Simulation summary

trigonal CaTiN2O8 (P-3, #147) by DFT-PBEsol => atomic volume 10.1 Å³/atom
rhombohedral ordered HfGa0.5Al1.5 (R-3m, #166) by HSE03 => bulk elastic modulus 123 GPa
cubic Rb2SiF6 (Fm-3m, #225) by DFT-PBEsol => wavenumber of the lowest-lying optical phonon at the Brillouin zone centre (negative if imaginary) 68.50 cm⁻¹, mean electronic dielectric constant ε∞ 1.956, n_avg (long-wavelength limit, mean over directions) 1.399, birefringence (ne − no) 0.000; vs observed: refractive index 1.3534 (at 589 nm)
Al3B3Sb4As2 (P3m1) by DFT (LDA) => electronic DOS in a window of about ±0.4 eV centered on the Fermi energy 0.122 states/eV per atom
monoclinic C8H4N2Se2 (P2_1/c, #14), at 1.5 GPa by MN12-SX => calculated band gap 3.58 eV
Pt2Al (I4/mmm) by PET-MAD-S 1.6 (machine-learned potential) => atomic volume 14.6 Å³/atom
monoclinic FeCr2Te4 (C2/m, #12) by rMS-RPBEl => electronic DOS in a window of about ±0.2 eV centered on the Fermi energy 0.327 states/eV per atom, spin polarization near the Fermi level 25.64 %, largest on-site spin moment 3.175 Bohr magnetons
tetragonal KAgZn2F6 (P4/mmm, #123) by DFT-HSE06 => calculated band gap 4.72 eV
tetragonal AgInGeSe4 (I-4, #82) by WC => harmonic average of the effective mass of holes over crystal directions 0.191 m_e
Sc4SeTe2 (R-3m) by DFT-r2SCAN => electronic DOS in a window of about ±0.2 eV centered on the Fermi energy 0.982 states/eV per atom
trigonal Ca2H3Br (P-3m1, #164), -0.8% uniaxial strain along [0001] by DSH => calculated smallest direct gap 3.439 eV
tetragonal Ca2YFe3O8 (P4/mmm, #123) by DFT-r2SCAN => ρ 4.521 g/cm³, mean nearest-neighbour distance 2.034 Å, lattice constant a 3.798 Å, c lattice constant 11.83 Å, mean Ca-site bond distance (CN = 12) 2.813 Å